Simulation summary

Ga₆N₅Sb [Pm], neutral interstitial oxygen atom, 24-atom cell, from the pure elements
functional: MACE-MPA-0 (machine-learned potential)
E_f: -1.3 eV

Hf2TaSe3Te3 [P3m1], neutral Hf vacancy (next to 6 Te), 36-atom cell, from the pure elements
functional: LDA
remark: doubtful: it includes the strain energy of another functional's geometry
E_f: 4.3 eV

Zn₅Se₃Te₂ [R3m], neutral tellurium self-interstitial, 40-atom cell, from the pure elements
functional: PBEsol
E_f: 2.7 eV

Ir2CoAl4 [R-3m], neutral Al vacancy (11-fold site), 28-atom cell, from the pure elements
functional: mBEEF
remark: doubtful: it includes the strain energy of another functional's geometry
E_f: 4.0 eV

MoTi₄C₄N [R3̄m], neutral interstitial hydrogen atom, 40-atom cell, from the pure elements
functional: r2SCAN+D3(BJ)+SOC
E_f: 1.2 eV

Al₃Ga₃P₄As₂ [P3m1], neutral missing gallium atom (site 1 of 3), 48-atom cell, from the pure elements
functional: MACE-MPA-0 (machine-learned potential)
E_f: 3.2 eV

RhPdO2 [R-3m], neutral Rh vacancy, 28-atom cell, from the pure elements
functional: BEEF-vdW
remark: doubtful: it includes the strain energy of another functional's geometry
E_f: 1.3 eV

Zr₄ScSe₈ [R3̄m], neutral missing zirconium atom (site 1 of 2), 26-atom cell, from the pure elements
functional: r2SCAN
E_f: 2.1 eV

AlIn₂N₂As [Imm2], neutral interstitial fluorine atom, 30-atom cell, from the pure elements
functional: LDA
remark: doubtful: it includes the strain energy of another functional's geometry
E_f: -2.9 eV

ZnTl₂SiTe₄ [I4̄2m], neutral missing thallium atom, 32-atom cell, from the pure elements
functional: PBEsol
E_f: 1.0 eV

ZnCdO₂ [P3m1], neutral missing oxygen atom (site 4 of 6), 36-atom cell, from the pure elements
functional: PBEsol
E_f: 3.9 eV

NiCo₃Fe₄B₄ [Amm2], neutral missing boron atom, 36-atom cell, from the pure elements
functional: SevenNet-l3i5 (machine-learned potential)
E_f: 1.4 eV

IrGeP [Pmn21], neutral Ge-on-P antisite, 24-atom cell, from the pure elements
functional: r2SCAN
E_f: 1.2 eV

C₃N [Cmmm], neutral missing nitrogen atom, 32-atom cell, C-rich
functional: rVV10
remark: doubtful: the cell isn't fully relaxed
E_f: 4.9 eV

AgAu₂PdCa₄ [R3̄m], neutral missing palladium atom, 32-atom cell, from the pure elements
functional: PET-MAD-S 1.6 (machine-learned potential)
E_f: 1.3 eV

Al₂V₅C₃ [R3̄m], neutral missing carbon atom (site 1 of 2), 40-atom cell, from the pure elements
functional: PET-OMat-S (machine-learned potential)
E_f: 2.7 eV